Computed values

According to DD-PBE0 on HSE06 geometries, niobium replacing zirconium paired with yttrium replacing zirconium (Nb(Zr)–Y(Zr)) in monoclinic zirconia (space group P21/c) (+1 charge state, S = 1/2, symmetry close to C1) has a total spin population on the Nb atoms of 0.00 electrons, a total spin population on the O atoms of 1.04 electrons, a total spin population on the Y atoms of -0.01 electrons and a total spin population on the Zr atoms of -0.04 electrons.